Relaxed structures from a DFT study of these cases:
- Ir in place of one Ti atom 0.2 Å below the TiN(100) surface
- Ir in place of one Ti atom 2.2 Å below the TiN(100) surface
- Ir in place of one Ti atom 4.2 Å below the TiN(100) surface

They can include metastable forms, forms that only their symmetry keeps from distorting, and reference structures, such as a clean host or a free molecule. Many lattices were held, and may come from another functional. Learned potentials proposed many of the starting structures, and made any amorphous part.

A slab (1 Ir, 48 N and 47 Ti atoms), relaxed in rev-vdW-DF2 with the first 32 atoms held:
96
Lattice="8.4645 0 0 0 8.4645 0 0 0 24.1" pbc="T T F"
N 0 0 5.5
Ti 2.116 0 5.5
N 4.232 0 5.5
Ti 6.348 0 5.5
Ti 0 2.116 5.5
N 2.116 2.116 5.5
Ti 4.232 2.116 5.5
N 6.348 2.116 5.5
N 0 4.232 5.5
Ti 2.116 4.232 5.5
N 4.232 4.232 5.5
Ti 6.348 4.232 5.5
Ti 0 6.348 5.5
N 2.116 6.348 5.5
Ti 4.232 6.348 5.5
N 6.348 6.348 5.5
Ti 0 0 7.616
N 2.116 0 7.616
Ti 4.232 0 7.616
N 6.348 0 7.616
N 0 2.116 7.616
Ti 2.116 2.116 7.616
N 4.232 2.116 7.616
Ti 6.348 2.116 7.616
Ti 0 4.232 7.616
N 2.116 4.232 7.616
Ti 4.232 4.232 7.616
N 6.348 4.232 7.616
N 0 6.348 7.616
Ti 2.116 6.348 7.616
N 4.232 6.348 7.616
Ti 6.348 6.348 7.616
N 0.001 0.001 9.743
Ti 2.116 0.003 9.729
N 4.232 0.001 9.743
Ti 6.349 0.015 9.723
Ti 0.003 2.116 9.729
N 2.116 2.116 9.747
Ti 4.229 2.116 9.729
N 6.348 2.116 9.742
N 0.001 4.232 9.743
Ti 2.116 4.229 9.729
N 4.232 4.232 9.743
Ti 6.349 4.217 9.724
Ti 0.015 6.349 9.723
N 2.116 6.348 9.742
Ti 4.217 6.349 9.724
N 6.348 6.348 9.675
Ti 6.348 6.348 11.703
N 6.348 0.002 11.829
N 4.235 2.116 11.828
N 8.462 2.116 11.828
N 2.116 4.235 11.828
N 6.349 4.231 11.828
N 0.002 6.348 11.829
N 4.231 6.348 11.828
N 2.116 8.462 11.828
Ti 0 0 11.885
Ti 4.232 0 11.885
Ti 2.116 2.116 11.893
Ti 6.349 2.116 11.863
Ti 0 4.232 11.885
Ti 4.232 4.232 11.885
Ti 2.116 6.348 11.863
N 6.348 6.348 13.719
Ti 4.242 2.116 13.943
Ti 8.455 2.116 13.943
Ti 2.116 4.242 13.943
Ti 6.349 4.332 13.945
Ti 4.332 6.348 13.945
Ti 8.364 6.349 13.947
Ti 6.349 8.364 13.947
Ti 2.116 8.455 13.943
N 2.116 2.116 13.984
N 6.349 2.116 13.99
N 4.239 4.239 13.996
N 8.458 4.239 13.997
N 2.116 6.348 13.99
N 4.239 8.458 13.997
N 8.458 8.458 13.997
Ti 2.117 2.117 15.95
Ti 6.348 2.116 15.97
Ti 4.237 4.237 15.972
Ti 8.461 4.236 15.973
Ti 2.116 6.348 15.97
Ti 4.236 8.46 15.973
Ti 8.46 8.46 15.973
N 6.349 0.045 16.149
N 4.238 2.117 16.132
N 8.46 2.117 16.132
N 2.117 4.238 16.132
N 6.349 4.191 16.147
N 0.044 6.349 16.148
N 4.19 6.349 16.147
N 2.117 8.46 16.132
Ir 6.35 6.352 16.182

A slab (1 Ir, 48 N and 47 Ti atoms), relaxed in rev-vdW-DF2 with the first 32 atoms held:
96
Lattice="8.4645 0 0 0 8.4645 0 0 0 24.1" pbc="T T F"
N 0 0 5.5
Ti 2.116 0 5.5
N 4.232 0 5.5
Ti 6.348 0 5.5
Ti 0 2.116 5.5
N 2.116 2.116 5.5
Ti 4.232 2.116 5.5
N 6.348 2.116 5.5
N 0 4.232 5.5
Ti 2.116 4.232 5.5
N 4.232 4.232 5.5
Ti 6.348 4.232 5.5
Ti 0 6.348 5.5
N 2.116 6.348 5.5
Ti 4.232 6.348 5.5
N 6.348 6.348 5.5
Ti 0 0 7.616
N 2.116 0 7.616
Ti 4.232 0 7.616
N 6.348 0 7.616
N 0 2.116 7.616
Ti 2.116 2.116 7.616
N 4.232 2.116 7.616
Ti 6.348 2.116 7.616
Ti 0 4.232 7.616
N 2.116 4.232 7.616
Ti 4.232 4.232 7.616
N 6.348 4.232 7.616
N 0 6.348 7.616
Ti 2.116 6.348 7.616
N 4.232 6.348 7.616
Ti 6.348 6.348 7.616
N 0 0.002 9.739
Ti 2.115 -0.001 9.721
N 4.232 0.007 9.735
Ti 6.349 -0.001 9.721
Ti 0 2.116 9.743
N 2.123 2.116 9.735
Ti 4.232 2.116 9.68
N 6.342 2.116 9.735
N 0 4.231 9.739
Ti 2.115 4.233 9.721
N 4.232 4.225 9.735
Ti 6.349 4.233 9.721
Ti 0 6.348 9.728
N 2.118 6.348 9.739
Ti 4.232 6.348 9.743
N 6.347 6.348 9.739
N 2.117 0.001 11.818
N 6.348 0.001 11.818
N 0 2.116 11.821
Ti 2.105 2.116 11.829
Ti 6.36 2.116 11.829
N 2.117 4.231 11.818
Ti 4.232 4.244 11.829
N 6.347 4.231 11.818
N 0 6.348 11.818
N 4.232 6.349 11.821
Ti 4.232 8.453 11.829
Ti 0 0.019 11.872
N 4.233 2.116 11.86
Ti 0 4.213 11.872
Ti 2.136 6.348 11.872
Ti 6.329 6.348 11.872
Ti 0.001 2.116 13.894
Ti 2.081 4.268 13.927
Ti 6.384 4.268 13.927
Ti 0 6.349 13.923
Ti 4.232 6.349 13.894
Ti 2.081 8.429 13.927
Ti 6.384 8.429 13.927
N 0 0.01 13.972
N 2.103 2.116 14.006
N 6.363 2.116 14.006
N 0 4.223 13.972
N 4.233 4.247 14.006
N 2.126 6.349 13.972
N 6.339 6.349 13.972
N 4.233 8.451 14.006
Ir 4.234 2.117 14.077
Ti 0 0.017 15.954
Ti 4.233 0.028 15.979
Ti 2.145 2.116 15.979
Ti 6.321 2.116 15.979
Ti 0 4.216 15.954
Ti 4.233 4.204 15.979
Ti 2.133 6.349 15.954
Ti 6.332 6.349 15.954
N 2.117 0.001 16.105
N 6.348 0.001 16.105
N 0 2.116 16.122
N 2.117 4.232 16.105
N 6.348 4.232 16.105
N 0 6.349 16.122
N 4.233 6.349 16.122
N 4.233 2.116 16.403

A slab (1 Ir, 48 N and 47 Ti atoms), relaxed in rev-vdW-DF2 with the first 32 atoms held:
96
Lattice="8.4645 0 0 0 8.4645 0 0 0 24.1" pbc="T T F"
N 0 0 5.5
Ti 2.116 0 5.5
N 4.232 0 5.5
Ti 6.348 0 5.5
Ti 0 2.116 5.5
N 2.116 2.116 5.5
Ti 4.232 2.116 5.5
N 6.348 2.116 5.5
N 0 4.232 5.5
Ti 2.116 4.232 5.5
N 4.232 4.232 5.5
Ti 6.348 4.232 5.5
Ti 0 6.348 5.5
N 2.116 6.348 5.5
Ti 4.232 6.348 5.5
N 6.348 6.348 5.5
Ti 0 0 7.616
N 2.116 0 7.616
Ti 4.232 0 7.616
N 6.348 0 7.616
N 0 2.116 7.616
Ti 2.116 2.116 7.616
N 4.232 2.116 7.616
Ti 6.348 2.116 7.616
Ti 0 4.232 7.616
N 2.116 4.232 7.616
Ti 4.232 4.232 7.616
N 6.348 4.232 7.616
N 0 6.348 7.616
Ti 2.116 6.348 7.616
N 4.232 6.348 7.616
Ti 6.348 6.348 7.616
N 0.001 -0.001 9.749
Ti 2.116 0.022 9.716
N 4.232 -0.001 9.749
Ti 0.006 2.116 9.727
N 2.116 2.116 9.748
Ti 4.227 2.116 9.727
N 6.348 2.116 9.744
N 0.001 4.233 9.749
Ti 2.116 4.211 9.716
N 4.232 4.233 9.749
Ti 6.348 4.238 9.727
N 2.116 6.348 9.668
Ti 4.254 6.348 9.716
N 6.348 6.348 9.748
Ti 8.443 6.348 9.716
Ti 6.348 8.459 9.727
N 2.116 0.02 11.843
N 0.008 2.116 11.825
N 4.224 2.116 11.825
N 2.116 4.213 11.843
N 6.348 4.241 11.825
Ir 2.117 6.349 11.766
N 4.252 6.348 11.843
N 8.445 6.348 11.843
N 6.348 8.456 11.825
Ti 4.255 0.023 11.881
Ti 8.442 0.023 11.881
Ti 2.116 2.116 11.885
Ti 6.348 2.116 11.882
Ti 4.255 4.21 11.881
Ti 8.442 4.21 11.881
Ti 6.348 6.348 11.885
Ti 2.116 0.023 13.95
Ti 0.031 2.116 13.932
Ti 4.201 2.116 13.932
Ti 6.348 4.263 13.932
Ti 4.255 6.348 13.95
Ti 6.348 8.433 13.932
N 2.116 2.116 13.977
N 6.348 2.116 13.994
N 0.001 4.233 13.991
Ti 2.116 4.209 13.95
N 4.231 4.233 13.991
N 6.348 6.348 13.977
Ti 8.441 6.348 13.95
N 0.001 8.464 13.991
N 4.231 8.463 13.991
N 2.116 6.348 14.121
Ti 4.234 0.002 15.971
Ti 8.462 0.002 15.971
Ti 2.116 2.116 15.968
Ti 6.348 2.116 15.956
Ti 4.234 4.23 15.971
Ti 8.462 4.23 15.971
Ti 6.348 6.348 15.968
N 6.348 0 16.131
N 4.232 2.116 16.131
N 8.464 2.116 16.131
N 2.116 4.239 16.142
N 6.348 4.232 16.131
N 0.006 6.348 16.142
Ti 2.116 6.348 16.062
N 4.225 6.348 16.142
N 2.116 8.458 16.142
